When interstitial H in amorphous Al-Sn-Zn oxide (Al:Sn:Zn = 1:2:4) (charge -1, as a hydroxyl whose O is bonded to Zn at 1.99 Å, Zn at 2.01 Å, with the next O 1.62 Å from H) is calculated with r²SCAN (remark: a learned potential made the glass; this method's wavenumbers just missed their lab check), the O-H stretching frequency in the harmonic approximation is 3230 cm^-1, the r(O–H) is 0.987 angstrom and the net Bader charge of H is 0.61 e. When an O atom (bonded to 1 In and 2 Ga; to 3 Ga without the defect; 2.75 Å from the defect) at an O vacancy holding one H (charge +1; as H on metal; the missing O was bonded to 1 In and 2 Ga; nearest metals Ga at 1.8 Å, In at 1.9 Å, Ga at 2.8 Å, Ga at 3.3 Å and Ga at 3.4 Å) in amorphous mixed oxide of indium, gallium and zinc in the atomic proportions 2:3:1 is calculated with r²SCAN (remark: such values missed their lab check; a learned potential made the glass), the ¹⁷O quadrupolar coupling constant C_Q is 5.19 MHz and the EFG asymmetry parameter η is 0.39.